{"compound": "GeSiN2O", "space_group": "Cc", "method": "DFT-PBE", "static dielectric constant κ": 6.9}
{"compound": "rock-salt barium telluride", "method": "DFT-PBEsol", "static dielectric constant κ": 12.8}
{"compound": "orthorhombic Mg3ZnS4", "space_group": "Cmmm", "method": "DFT-PBEsol", "static dielectric constant κ": 22.4}
{"compound": "monoclinic Sc3AlGa2N6", "space_group": "C2/m", "method": "DFT-PBE", "static dielectric constant κ": 44.8}
{"compound": "orthorhombic MgZnGeO4", "space_group": "Imma", "method": "DFT-PBE", "static dielectric constant κ": 11.1}
{"compound": "monoclinic Ga3AlP2As2", "space_group": "Pm", "method": "DFT-PBEsol", "remark": "doubtful", "static dielectric constant κ": 13.4}
{"compound": "defect chalcopyrite zinc gallium selenide", "space_group": "I-4", "method": "DFT-PBE", "static dielectric constant κ": 11.1}
{"compound": "cubic CsRb3Cl4", "space_group": "Pm-3m", "method": "DFT-PBEsol", "static dielectric constant κ": 5.9}